DFT results

I4/mmm SnF4(001) on I-42d CuAlTe2(110) | r2SCAN+rVV10 with HSE06 band edges | band offset VBM(SnF4) − VBM(CuAlTe2): -4.76 eV | band offset CBM(SnF4) − CBM(CuAlTe2): -1.33 eV
Pm-3m KMgF3(100) on Pnma BaCO3(101) | r2SCAN+rVV10 with HSE06 band edges | band offset VBM(KMgF3) − VBM(BaCO3): -2.32 eV | band offset CBM(KMgF3) − CBM(BaCO3): 1.22 eV
Pn-3m Ag2O(110) on I41/amd ScVO4(101) | r2SCAN+rVV10 with HSE06 band edges | band offset VBM(Ag2O) − VBM(ScVO4): 1.74 eV | band offset CBM(Ag2O) − CBM(ScVO4): -1.37 eV
film of SrF2(111) on cubic CuI(111)A, lattice match 2 | r2SCAN+rVV10 with HSE06 band edges | band offset VBM(SrF2) − VBM(CuI): -5.12 eV | band offset CBM(SrF2) − CBM(CuI): 1.39 eV
Fm-3m PbF2(110) on Fm-3m PbSe(110) | r2SCAN+rVV10 with HSE06 band edges | band offset VBM(PbF2) − VBM(PbSe): -2.92 eV | band offset CBM(PbF2) − CBM(PbSe): 2.19 eV
film of ε-GaSe(0001) on cubic ZrO2(111) | r2SCAN+rVV10 with HSE06 band edges | band offset VBM(GaSe) − VBM(ZrO2): 1.95 eV | band offset CBM(GaSe) − CBM(ZrO2): -1.26 eV
film of BaO(100) on CaCN2(01-12) | r2SCAN+rVV10 with HSE06 band edges | band offset VBM(BaO) − VBM(CaCN2): 0.714 eV | band offset CBM(BaO) − CBM(CaCN2): -0.914 eV
Fm-3m Li2Te(110) on Fm-3m BaS(100) | r2SCAN+rVV10 with HSE06 band edges | band offset VBM(Li2Te) − VBM(BaS): 1.16 eV | band offset CBM(Li2Te) − CBM(BaS): 1.02 eV
film of BaO(100) on RbH(100), lattice match 2 | r2SCAN+rVV10 with HSE06 band edges | band offset VBM(BaO) − VBM(RbH): 0.0474 eV | band offset CBM(BaO) − CBM(RbH): -0.628 eV
film of CsCl(110) on tetragonal PbTiO3(100) | r2SCAN+rVV10 with HSE06 band edges | band offset VBM(CsCl) − VBM(PbTiO3): -1.56 eV | band offset CBM(CsCl) − CBM(PbTiO3): 2.17 eV
Fm-3m SrO(100) on R-3m LiCoO2(0001), fit 2 | r2SCAN+rVV10 with HSE06 band edges | band offset VBM(SrO) − VBM(LiCoO2): 0.0390 eV | band offset CBM(SrO) − CBM(LiCoO2): 0.561 eV
film of ZnF2(110) on cubic CuI(110) | r2SCAN+rVV10 with HSE06 band edges | band offset VBM(ZnF2) − VBM(CuI): -4.84 eV | band offset CBM(ZnF2) − CBM(CuI): -1.25 eV
film of monoclinic HfO2(11-1) on CdTe(100) | r2SCAN+rVV10 with HSE06 band edges | band offset VBM(HfO2) − VBM(CdTe): -3.21 eV | band offset CBM(HfO2) − CBM(CdTe): 1.17 eV
film of ZnWO4(110) on ZnP2(001) | r2SCAN+rVV10 with HSE06 band edges | band offset VBM(ZnWO4) − VBM(ZnP2): -2.65 eV | band offset CBM(ZnWO4) − CBM(ZnP2): -0.430 eV
Fm-3m AgCl(100) on P21/c NdS2(100) | r2SCAN+rVV10 with HSE06 band edges (remark: 4f levels left out) | band offset VBM(AgCl) − VBM(NdS2): -0.696 eV | band offset CBM(AgCl) − CBM(NdS2): 0.646 eV
film of BaF2(110) on SrBi2O4(100) | r2SCAN+rVV10 with HSE06 band edges | band offset VBM(BaF2) − VBM(SrBi2O4): -3.13 eV | band offset CBM(BaF2) − CBM(SrBi2O4): 2.17 eV
Fm-3m CaS(100) on I4/mmm Sr2ZnN2(001) | r2SCAN+rVV10 with HSE06 band edges | band offset VBM(CaS) − VBM(Sr2ZnN2): -0.385 eV | band offset CBM(CaS) − CBM(Sr2ZnN2): 1.39 eV
film of HgCdTe2(100) [zincblende (110)] on BaMgF4(010) | r2SCAN+rVV10 with HSE06 band edges | band offset VBM(HgCdTe2) − VBM(BaMgF4): 5.07 eV | band offset CBM(HgCdTe2) − CBM(BaMgF4): -3.97 eV
film of PbBrF(001) on LaOBr(001) | r2SCAN+rVV10 with HSE06 band edges | band offset VBM(PbBrF) − VBM(LaOBr): 0.0579 eV | band offset CBM(PbBrF) − CBM(LaOBr): -1.71 eV
film of InGaP2(100) [zincblende (110)] on YScO3(001) | r2SCAN+rVV10 with HSE06 band edges | band offset VBM(InGaP2) − VBM(YScO3): 2.38 eV | band offset CBM(InGaP2) − CBM(YScO3): -2.14 eV
film of BaHI(001) on AlAs(110) | r2SCAN+rVV10 with HSE06 band edges | band offset VBM(BaHI) − VBM(AlAs): -0.442 eV | band offset CBM(BaHI) − CBM(AlAs): 1.07 eV
film of RbCl(100) on GeF2(011) | r2SCAN+rVV10 with HSE06 band edges | band offset VBM(RbCl) − VBM(GeF2): -0.307 eV | band offset CBM(RbCl) − CBM(GeF2): 0.843 eV
film of GaSb(110) on SiGe(110) | r2SCAN+rVV10 with HSE06 band edges | band offset VBM(GaSb) − VBM(SiGe): -0.0372 eV | band offset CBM(GaSb) − CBM(SiGe): -0.431 eV
film of CaS(100) on Sr2TiO4(001) | r2SCAN+rVV10 with HSE06 band edges | band offset VBM(CaS) − VBM(Sr2TiO4): 1.62 eV | band offset CBM(CaS) − CBM(Sr2TiO4): 1.48 eV
film of ZnSe(110) on ZnAl2S4(110) | r2SCAN+rVV10 with HSE06 band edges | band offset VBM(ZnSe) − VBM(ZnAl2S4): 0.898 eV | band offset CBM(ZnSe) − CBM(ZnAl2S4): -0.173 eV
Fm-3m CaS(100) on Pbam PbZrO3(001) | r2SCAN+rVV10 with HSE06 band edges | band offset VBM(CaS) − VBM(PbZrO3): 0.609 eV | band offset CBM(CaS) − CBM(PbZrO3): 0.471 eV
film of Te(10-10) on InVO4(010) | r2SCAN+rVV10 with HSE06 band edges | band offset VBM(Te) − VBM(InVO4): 3.85 eV | band offset CBM(Te) − CBM(InVO4): -0.387 eV
film of hexagonal GaN(10-10) on ScAlN2(010) [wurtzite (10-10)] | r2SCAN+rVV10 with HSE06 band edges | band offset VBM(GaN) − VBM(ScAlN2): 0.444 eV | band offset CBM(GaN) − CBM(ScAlN2): -0.566 eV
film of BiOCl(001) on LaCuO2(01-12) | r2SCAN+rVV10 with HSE06 band edges | band offset VBM(BiOCl) − VBM(LaCuO2): -2.08 eV | band offset CBM(BiOCl) − CBM(LaCuO2): -2.54 eV
film of MoO3(100) on CuInSe2(110) | r2SCAN+rVV10 with HSE06 band edges | band offset VBM(MoO3) − VBM(CuInSe2): -2.70 eV | band offset CBM(MoO3) − CBM(CuInSe2): -0.243 eV
Pnma LaInO3(110) on Cm AlGa3N4(010) [wurtzite (11-20)] | r2SCAN+rVV10 with HSE06 band edges | band offset VBM(LaInO3) − VBM(AlGa3N4): -0.670 eV | band offset CBM(LaInO3) − CBM(AlGa3N4): -0.0527 eV
I41/a BaAu2O4(112) on F-43m CdTe(110) | r2SCAN+rVV10 with HSE06 band edges | band offset VBM(BaAu2O4) − VBM(CdTe): -1.74 eV | band offset CBM(BaAu2O4) − CBM(CdTe): -0.0241 eV